DFT results

compound	case	functional	remark	¹⁷O quadrupolar coupling constant C_Q [MHz]
a-InGaZnO$_4$ (cooling rate 270 K/ps)	O atom (bonded to 1 In, 2 Ga and 1 Zn at 1.92 to 2.23 Å), defect-free, quenched sample 1	HSE06 on r²SCAN geometries	such values missed their lab check; a learned potential made the glass	-2.55